At the r2SCAN+U level, tetragonal NaCe2Cl6 in No. 84 (remark: the magnetic order is undecided) shows a net magnetization of 0.3 μB per atom.
According to r2SCAN meta-GGA, Cd4O3Te in P-43m has a net magnetization of 0.0 μB per atom.